Calculated properties

| compound | space group | system | theory | remark | result |
|---|---|---|---|---|---|
| rutile (TiO2) | - | magnesium dopant on a titanium site next to an interstitial hydrogen atom | HSE06 | sensitive to the host's soft mode; the host may rearrange around Mg_Ti–H_i(+2); shallow levels aren't counted | maximum stable charge 2 e |
| zircon-type ZrSiO4 | - | silicon vacancy | HSE06 | v_Si(0) can rearrange into a lower defect; the host may rearrange around v_Si(0); v_Si can rearrange into a lower defect; shallow levels aren't counted | maximum stable charge 0 e |
| diamond cubic Si | - | substitutional carbon dopant next to a substitutional nitrogen dopant | HSE06 | shallow levels aren't counted | maximum stable charge 0 e; lowest stable charge state -1 e |
| 4H-SiC | - | arsenic dopant on a silicon site next to an interstitial nitrogen atom | HSE06 | shallow levels aren't counted | maximum stable charge 2 e; lowest stable charge state 0 e |
| sinoite (Si2N2O) | - | boron dopant on a silicon site next to a boron dopant on a silicon site | HSE06 | the host may rearrange around B_Si–B_Si(+1); shallow levels aren't counted | maximum stable charge 1 e |
| 2H-MoS2 | P6_3/mmc | nitrogen dopant on a sulfur site next to the sulfur vacancy | HSE06 | shallow levels aren't counted | maximum stable charge 1 e; lowest stable charge state -1 e |
| hexagonal La2O3 | P-3m1 | Ge on La's site next to a vacancy of La | HSE06 | the host may rearrange around Ge_La–v_La(+1); Ge_La–v_La can rearrange into a lower defect; shallow levels aren't counted | maximum stable charge 1 e |
| cubic Sc2O3 | Ia-3 | fluorine dopant on an oxygen site next to a nitrogen dopant on an oxygen site | HSE06 | the host may rearrange around F_O–N_O(+5); shallow levels aren't counted | maximum stable charge 5 e |
| theta-Al2O3 | - | silicon dopant on an aluminum site | HSE06 | shallow levels aren't counted | maximum stable charge 1 e; lowest stable charge state -1 e |
| beta-Ga2O3 | - | zinc dopant on a gallium site next to a zirconium dopant on a gallium site | HSE06 | shallow levels aren't counted | maximum stable charge 1 e; lowest stable charge state 0 e |
| low quartz (SiO2) | - | aluminum dopant on a silicon site next to a zirconium dopant on a silicon site | HSE06 | the host may rearrange around Al_Si–Zr_Si(+1); shallow levels aren't counted | maximum stable charge 1 e |
| HfZrO4 | Pc | scandium dopant on a hafnium site next to a titanium dopant on a hafnium site, ordered alloy | HSE06 | the host may rearrange around Sc_Hf–Ti_Hf(+2); shallow levels aren't counted | maximum stable charge 2 e |
| monoclinic HfO2 | - | tungsten dopant on a hafnium site next to a zirconium dopant on a hafnium site | HSE06 | shallow levels aren't counted | maximum stable charge 2 e |
| wurtzite AlN | P6_3mc | germanium dopant on an aluminum site next to an interstitial hydrogen atom | HSE06 | shallow levels aren't counted | maximum stable charge 2 e; lowest stable charge state -2 e |
| bixbyite In2O3 | Ia-3 | carbon dopant on an oxygen site next to an interstitial fluorine atom | HSE06 | C_O–F_i(+3) can rearrange into a lower defect; C_O–F_i(+3) may not be converged; shallow levels aren't counted | maximum stable charge 3 e |
| monoclinic ZrO2 | - | aluminum dopant on a zirconium site next to an interstitial hydrogen atom | HSE06 | the host may rearrange around Al_Zr–H_i(+2); shallow levels aren't counted | maximum stable charge 2 e |